Computed values

[ωB97X-D3(BJ)] transition state of the gas-phase reaction HfCp2Cl2 + HOSiH2OSiH2OH → Hf(OSiH2OSiH2OH)CpCl2 + CpH, singlet path, step 1 of 2; path: direct proton transfer from the second OH; second reactant: a molecular model of a pair of neighbouring silanols; surface modeled: silica: Hf-C distance (bond that the reaction breaks) = 3.12 Å, Hf-C Mayer bond order (bond that the reaction breaks) = 0.39, H-O distance (shorter bond that the reaction breaks) = 1.00 Å, H-O Mayer bond order (shorter bond that the reaction breaks) = 0.76, H-O distance (longer bond that the reaction breaks) = 1.17 Å, H-O Mayer bond order (longer bond that the reaction breaks) = 0.40
[ωB97X-D3(BJ)] transition state of the gas-phase reaction Hf(MeCp)2(CH3)2 + cyclo[NHSiH2NHSiH2] → Hf(cyclo[NSiH2NHSiH2])(MeCp)(CH3)2 + MeCpH, singlet path; second reactant: a molecular model of a silazane ring of two Si; surface modeled: silicon nitride; MeCpH: 1-methylcyclopentadiene: Hf-C distance (breaking bond) = 2.74 Å, Hf-C Mayer bond order (breaking bond) = 0.57, H-N distance (breaking bond) = 1.40 Å, H-N Mayer bond order (breaking bond) = 0.28, Hf-N distance (forming bond) = 2.19 Å, Hf-N Mayer bond order (forming bond) = 0.63